{"compound": "substitutional chlorine impurity (Cl_O) in amorphous InGaZnO4", "system": "O site with Zn–O = 1.97 Å and In–O = 2.06, 2.20, 2.21 Å before defect formation", "method": "r2SCAN meta-GGA", "remark": "a learned potential made the glass; not checked against measurements; one site in one model", "O vacancy filling energy relative to ½Cl2 (q = 0 empty, q = +1 filled, E_F at the CBM, negative if exothermic) [eV]": -1.68, "O vacancy filling energy relative to ½Cl2 (q = +2 empty, q = +1 filled, E_F at the CBM, negative if exothermic) [eV]": -1.52}